We ran ωB97X-D3(BJ) on the product complex of the vapor-phase ligand redistribution GaH2(CH3) + AlH3 → GaH3 + AlH2(CH3) (singlet) and found that its Ga-C bond length (bond that breaks during the reaction) is 3.86 angstrom, its bond order (Mayer) of the Ga–C bond broken on going from reactants to products is 0.00, its Al-H bond length (bond that breaks during the reaction) is 3.51 angstrom, its bond order (Mayer) of the Al–H bond broken on going from reactants to products is 0.00, its Ga–H distance (bond formed in the reaction) is 1.55 angstrom and its Mayer bond index of the Ga-H bond that the reaction creates is 0.96.